When ZrSe₂ in P2₁/c, no. 14 is calculated with PET-OMAD-S (machine-learned potential), the cell volume per atom is 22.4 Å^3/atom.
We ran GGA-PBE on V₂STe₂ in P3m1, no. 156 (-2.4% biaxial strain in the (0001) plane) and found that its strain along the (0001) plane normal is 0.607 %.
We ran LDA on PbSi₇C₈ in R3m, no. 160 and found that its calculated VBM–CBM gap is 0.00 eV.
When AlB2-type NbB2 in P6/mmm (+1.5% uniaxial strain along [1-100], other dimensions held) is calculated with r²SCAN, the mean density of states in a window of roughly ±0.2 eV centred on EF is 0.328 states/eV per atom, the average band velocity magnitude at EF is 8.409 10⁵ m/s, the strain-induced change in total energy is 3.958 meV atom⁻¹ and the σ (uniaxial, tension positive) is 8.881 GPa.